First-principles data

When Gd-doped wurtzite AlN with Gd on 8.33% of cation sites (biaxially strained (+1%) (0001) film, single Al$_{44}$Gd$_4$N$_{48}$ SQS, coherent polarization reversal through the layered hexagonal phase) is calculated with HSE06 on r²SCAN+rVV10 geometries (remark: not checked against measurements), the energy barrier for polarization reversal is 351.1 meV per formula unit.

When ZrO$_2$ (Pca2₁) doped with Ge at 6.25% of the cation sublattice (Zr$_{30}$Ge$_2$O$_{64}$ SQS (one configuration), (111) film strained biaxially by 0%, collective polarization reversal, anions crossing the cation planes, Pbcm-mediated) is calculated with PBEsol (remark: not checked against measurements), the energy barrier for polarization reversal is 149.1 meV per formula unit, the energy difference between the reversed and initial states at fixed dopant positions is 0.3 meV per formula unit and the P$_s$ along c (ΔP/2) is 75.9 μC/cm².

When N-substituted o-Hf$_{0.5}$Zr$_{0.5}$O$_2$ (Pca2₁, polar) with N on 6.25% of anion sites and compensating vacancies on 3.12% of O sites (unstressed, one Hf$_{16}$Zr$_{16}$O$_{58}$N$_4$ SQS, +P to −P along the lowest unconstrained path located, 32 f.u. switched) is calculated with PBEsol (remark: not checked against measurements), the energy barrier for polarization reversal is 41.9 meV per formula unit.

We ran LDA on polar o-HfO$_2$ with 3.12% of the cations replaced by Ba and 1.56% of the O sites left vacant as compensation ((111) thin film, in-plane biaxial strain +2%, one Hf$_{31}$BaO$_{63}$ quasirandom supercell, homogeneous ferroelectric switching with the path passing through the tetragonal polymorph) (remark: not checked against measurements; the tetragonal structure is no minimum here, so the path may pass by others) and found that its energy barrier for polarization reversal is 53.4 meV per formula unit, its energy difference between the reversed and initial states at fixed dopant positions is 32.9 meV per formula unit and its P$_s$ along c (ΔP/2) is 46.2 μC/cm².

When La-doped wurtzite Al$_{0.75}$Sc$_{0.25}$N with La on 16.7% of cation sites ((0001) film, equibiaxial strain +3%, one SQS realization (Al$_{28}$Sc$_{12}$La$_8$N$_{48}$), lowest unconstrained path found for polarization switching in 48 f.u.) is calculated with LDA (remark: not checked against measurements), the energy barrier for polarization reversal is 25.5 meV per formula unit.

We ran r²SCAN+rVV10 on wurtzite Al0.75Sc0.25N with B on 8.33% of the cation sites (stress-free, one quasi-random Al32Sc12B4N48 cell, lowest unconstrained path found for polarization reversal in 48 formula units) (remark: not checked against measurements) and found that its energy barrier for polarization reversal is 48.8 meV per formula unit.

We ran PBEsol on orthorhombic Pca2₁ HfO$_2$ ((101)-oriented film under -3% epitaxial (biaxial) strain, coherent switching by the shift-across (SA) path through Pbcm) (remark: not checked against measurements) and found that its energy barrier for polarization reversal is 134.8 meV per formula unit and its P$_s$ along c (ΔP/2) is 66.1 μC/cm².

We ran r²SCAN+rVV10 on Zn-Nb co-doped wurtzite GaN with 8.33% Zn and 4.17% Nb on the cation sites (zero stress, single Ga$_{42}$Zn$_4$Nb$_2$N$_{48}$ SQS, homogeneous polarization switching via the nonpolar h-BN-like phase) (remark: not checked against measurements) and found that its energy barrier for polarization reversal is 413.1 meV per formula unit, its energy difference between the reversed and initial states at fixed dopant positions is 2.6 meV per formula unit and its P$_s$ along c (ΔP/2) is 132.1 μC/cm².

We ran r²SCAN on polar o-HfO$_2$ with 3.12% of the cations replaced by Ni and 1.56% of the O sites left vacant as compensation (stress-free, one Hf$_{31}$NiO$_{63}$ SQS, homogeneous ferroelectric reversal, oxygen shifting across the cation planes via the Pbcm phase) (remark: not checked against measurements) and found that its energy barrier for polarization reversal is 177.6 meV per formula unit, its energy difference between the reversed and initial states at fixed dopant positions is 0.0 meV per formula unit and its P$_s$ along c (ΔP/2) is 68.8 μC/cm².

We ran PBEsol on polar orthorhombic (Pca21) ZrO2 with Y on 6.25% of the cation sites and F on 3.12% of the anion sites (stress-free, one quasi-random Zr30Y2O62F2 cell, lowest unconstrained path found for polarization reversal in 32 formula units) (remark: not checked against measurements; its saddle is one of uniform reversal) and found that its energy barrier for polarization reversal is 39.5 meV per formula unit.

We ran r²SCAN+rVV10 on Hf$_{0.5}$Zr$_{0.5}$O$_2$ (Pca2₁) doped with Ge at 6.25% of the cation sublattice ((111) film, equibiaxial strain -1%, one SQS realization (Hf$_{15}$Zr$_{15}$Ge$_2$O$_{64}$), lowest unconstrained path found for polarization switching in 32 f.u.) (remark: not checked against measurements) and found that its energy barrier for polarization reversal is 12.0 meV per formula unit.

We ran HSE06 on r²SCAN+rVV10 geometries on Zn-Ti co-doped wurtzite Al$_{0.67}$Sc$_{0.33}$N with 4.17% Zn and 4.17% Ti on the cation sites (unstressed, one Al$_{28}$Sc$_{16}$Ti$_2$Zn$_2$N$_{48}$ SQS, +P to −P along the lowest unconstrained path located, 48 f.u. switched) (remark: not checked against measurements; its saddle is one of uniform reversal) and found that its energy barrier for polarization reversal is 50.4 meV per formula unit.

We ran r²SCAN on polar orthorhombic Hf$_{0.5}$Zr$_{0.5}$O$_2$ (space group Pca2_1) with 3.12% of the cations replaced by Al and 3.12% by Ta (no applied stress, one quasirandom Hf$_{15}$Zr$_{15}$AlTaO$_{64}$ supercell, single-domain homogeneous reversal by way of the T phase (P4_2/nmc)) (remark: not checked against measurements) and found that its energy barrier for polarization reversal is 45.6 meV per formula unit, its energy difference between the reversed and initial states at fixed dopant positions is 0.5 meV per formula unit and its P$_s$ along c (ΔP/2) is 49.2 μC/cm².

We ran HSE06 on r²SCAN+rVV10 geometries on ZrO$_2$ (Pca2₁) doped with Ti at 6.25% of the cation sublattice ((111) film, equibiaxial strain +1%, one SQS realization (Zr$_{30}$Ti$_2$O$_{64}$), lowest unconstrained path found for polarization switching in 32 f.u.) (remark: not checked against measurements) and found that its energy barrier for polarization reversal is 21.6 meV per formula unit.

We ran PBEsol on polar orthorhombic (Pca21) Hf0.5Zr0.5O2 with Y on 6.25% of the cation sites and compensating vacancies on 1.56% of the O sites ((001) film at +3% biaxial strain, one quasi-random Hf15Zr15Y2O63 cell, lowest unconstrained path found for polarization reversal in 32 formula units) (remark: not checked against measurements; the path passes a structure below both polar states; its saddle is one of uniform reversal) and found that its energy barrier for polarization reversal is 14.6 meV per formula unit.

We ran HSE06 on r²SCAN+rVV10 geometries on polar o-phase (Pca21) Hf$_{0.25}$Zr$_{0.75}$O$_2$ containing uncompensated O vacancies at a site concentration of 4.69% (no applied stress, one quasirandom Zr$_{24}$Hf$_8$O$_{61}$ supercell, single-domain homogeneous reversal by way of the T phase (P4_2/nmc)) (remark: not checked against measurements) and found that its energy barrier for polarization reversal is 48.4 meV per formula unit.